Computed values

CoTi2O2(PO4)2 (space group P21/c) / r²SCAN+U / formation energy: -2.7 eV/atom